According to PBEsol, NiCu₃(010) surface (C2/m, No. 12) (thickness t = 7.5 Å) has a surface energy of 2.09 J/m².
At the rev-vdW-DF2 level, monoclinic niobium(IV) telluride(010) surface (C2/m, No. 12) (thickness t = 7.2 Å) shows a density of states within about 0.2 eV of the Fermi level of 0.579 states/eV per atom.
According to WC, a (110) film of nickel monoaluminide (NiAl) (slab thickness of about 10 Å) has a density of states within about 0.2 eV of the Fermi level of 0.496 states/eV per atom.
At the HSE06 level, a neutral S-on-W antisite in a sheet of WS2 (36-atom cell) shows a theoretical gap between filled and empty levels of 0.868 eV.
According to PBE+D3(BJ), a sheet of ordered Ta₀.₅Nb₀.₅S₂ (Cm, No. 8) (2-layer) has a cleavage energy of 0.58 J/m².
At the PBEsol level, a neutral Ta vacancy in MgTa2O6 (Pmn21) (36-atom cell) shows a mean outward shift of the defect site's first shell of neighbours of 0.174 Å and a largest shift of a host atom of 0.689 Å.
At the PBE+D3 level, AlB₂N₂P(100) surface (Imm2, No. 44) (thickness t = 6.4 Å) shows a density of states within about 0.2 eV of the Fermi level of 0.082 states/eV per atom.
According to HSE06@PBE, ordered GeS₀.₅Te₀.₅(010) surface (Cm, No. 8) (thickness t = 6.0 Å) has an electron affinity of 3.98 eV.
At the r2SCAN level, a sheet of alpha-platinic oxide (P3̄m1, No. 164) (3-layer) shows an ionization energy of 7.25 eV.
At the r2SCAN level, Cd substituting for Ga in In3GaSbP3 (R3m) (1 in 4) shows a lattice constant a of 8.441 Å, a lattice constant c of 10.39 Å, a mean distance from the doped site to its 4 nearest neighbours of 2.626 Å and a change in volume per atom of 1.097 %.
At the GLLB-SC level, pyrite-type magnesium ditelluride shows a theoretical band gap of 1.98 eV.
At the PBE level, TaNbO₅(010) surface (P2₁/m, No. 11) (thickness t = 5.8 Å) shows an electron affinity of 3.85 eV.